Simulation summary

When the (001) surface of Li3TaO4 (P2/c) (ending in Li3TaO4 over Li3TaO4, from the bulk band edges) is calculated with HSE06, the IP is 7.78 eV.
When a pair made of a C-for-Si substitution and a C-for-Si substitution in alpha-quartz SiO₂ (#154) is calculated with PBE0 (remark: C_Si–C_Si(0) may not be converged; the host may rearrange around C_Si–C_Si(-1)), the ε(0/-) − Ev is 6.42 eV.
We ran HSE06 on a Cl-for-S substitution in orthorhombic perovskite CaZrS₃ (direct coordinates 0.46 0.25 0.63, Wyckoff symbol 4c) and found that its ε(+/0) − Ev is 2.03 eV and its Ec − ε(+/0) is 0.00 eV.
We ran r2SCAN with HSE06 band edges on a Cu interstitial in W₂O₃(PO₄)₂ (#62) (remark: further charges may be stable) and found that its no-phonon line energy for hole trapping by the defect in charge state +1 is 2.02 eV, its Franck–Condon shift for hole capture at charge +1 is 0.82 eV, its average phonon energy ⟨ħω⟩ for hole trapping at a defect of charge +1 is 62 meV, its classical hole capture barrier from the configuration coordinate diagram (initial charge +1) is 0.44 eV, its PL band maximum ħω_max for radiative capture of a VBM hole in charge state +1 is 1.20 eV and its PL FWHM (300 K, hole capture, initial charge +1) is 0.58 eV.
When the (001) surface of Na2ZnV2O7 (P-421m) (ending in 2 Na over 2 O) is calculated with r²SCAN, the surface energy σ is 0.28 J m-2.
When the Cu self-interstitial in 2H-CuScO₂ (#194) is calculated with r2SCAN with HSE06 band edges (remark: further charges may be stable), the ε(+/-) − Ev is 2.62 eV and the Ec − ε(+/-) is 1.04 eV.
We ran r²SCAN on a (011̄)-oriented surface of Yb₂(C₂O₄)(HPO₃)₂·4H₂O (#2) (terminated by H over OH, from the bulk band edges) and found that its electron affinity (EA) is 6.75 eV.
We ran HSE06 on a (110)-oriented surface of C₁₂H₁₂HoNaO₁₂ (#20) (terminated by 2 H (out of H₂O) over O (out of H₂O) and H, from the bulk band edges) (remark: 4f levels left out) and found that its IP is 6.98 eV.
We ran r²SCAN on Ni₂FePdO₆ (#146) and found that its net magnetization is 0.00 μB/atom.
When a substitutionally disordered alloy of Zr₀.₅Y₀.₅B₁₂ (#225) is calculated with r²SCAN, the mean nearest-neighbour Zr–B distance is 2.76 Å and the mean nearest-neighbour Y–B distance is 2.77 Å.
We ran DD-RSH-CAM on a Ga-for-Ge substitution in GeAs₂O₄ (#14) and found that its ε(+/0) − Ev is 2.38 eV, its Ec − ε(+/0) is 2.61 eV, its ε(0/-) − Ev is 2.59 eV and its Ec − ε(0/-) is 2.41 eV.
When an excess electron self-trapped as a small polaron in C₁₀Cl₈ (#14) is calculated with r2SCAN+rVV10 (remark: the carrier may be free), the self-trapping energy is 0.03 eV, the energy level below the conduction band minimum is 0.14 eV and the distortion energy E_dist is 0.11 eV.